| Formula | Case | Theory | Remark | Result |
|---|---|---|---|---|
| wet-etch step in which aqueous HF2⁻ breaks the Zr-O bond of the ZrO2 cluster model Zr(OH)3-OZr(OH)3 | 1 further explicit water, 1 mol/L etchant, metal-first pathway (the new group binds the metal first) | ωB97M-V/SMD//B3LYP-D4 | this method missed its lab check; includes the metal's uptake of water; the metal may hold too few waters; with so few waters the separated reactants lie too high, so the etchant seems too reactive; forms with a further bridge, which can be much lower, were left out | Gibbs energy of the reactant complex relative to the separated reactants (25 °C) -2.2 kJ/mol; Gibbs energy of the first transition state relative to the separated reactants (Zr-F forms, 25 °C) 11.5 kJ/mol; Gibbs energy of the first intermediate relative to the separated reactants (with the bond whole and a new group other than water on the metal, 25 °C) -65.7 kJ/mol; Gibbs energy of the second transition state relative to the separated reactants (Zr-F forms, 25 °C) -43.0 kJ/mol; Gibbs energy of the second intermediate relative to the separated reactants (with the bond whole and a new group other than water on the metal, 25 °C) -123.2 kJ/mol; Gibbs energy of the third transition state relative to the separated reactants (H transfer, 25 °C) -63.5 kJ/mol |
| oxidation of the Si–H bond in the silicon cluster model SiH(SiH3)2–H by HO2⁻ in aqueous solution | 4 additional explicit water molecules, 1 M etchant, stepwise oxidation | LC-ωPBE-D3(BJ)/SMD//B3LYP-D4 | this method missed its lab check | Gibbs energy of the reactant complex relative to the separated reactants (25 °C) 16.6 kJ/mol; Gibbs energy of the first transition state relative to the separated reactants (Si-O forms, 25 °C) 40.0 kJ/mol; Gibbs energy of the intermediate relative to the separated reactants (adduct, 25 °C) 32.6 kJ/mol; Gibbs energy of the second transition state relative to the separated reactants (H-O forms, Si-H breaks and O-O breaks, 25 °C) 105.8 kJ/mol; Gibbs energy of the product complex relative to the separated reactants (25 °C) -408.4 kJ/mol |
| H3O⁺-assisted aqueous hydrolysis of the Al-O bond in the Al silicate cluster Al(OH)2(H2O)-OSi(OH)3 | explicit solvation by 3 extra waters, 1 molar etchant, hydrolytic mechanism | DLPNO-CCSD(T)/CBS//B3LYP-D4 plus ωB97M-V/SMD solvation | this method missed its lab check; includes the metal's uptake of water; the metal may hold too few waters; forms with a further bridge, which can be much lower, were left out | Gibbs energy of the reactant complex relative to the separated reactants (25 °C) -21.7 kJ/mol; Gibbs energy of the product complex relative to the separated reactants (25 °C) 4.9 kJ/mol |
| cleavage of the Si-C bond in Si(OH)3-C2H5 by aqueous HF2⁻, a cluster model for as-deposited and plasma-treated low-k dielectrics | explicit solvation by 3 further H2O, 1 mol dm⁻³ etchant, by an associative mechanism | r²SCAN-D4/SMD//B3LYP-D4 | this method missed its lab check | Gibbs energy of the reactant complex relative to the separated reactants (25 °C) -2.9 kJ/mol; Gibbs energy of the first transition state relative to the separated reactants (Si-F forms, 25 °C) 63.5 kJ/mol; Gibbs energy of the intermediate relative to the separated reactants (adduct, 25 °C) 44.6 kJ/mol; Gibbs energy of the second transition state relative to the separated reactants (Si-C breaks and H transfer, 25 °C) 140.8 kJ/mol; Gibbs energy of the product complex relative to the separated reactants (25 °C) -106.8 kJ/mol |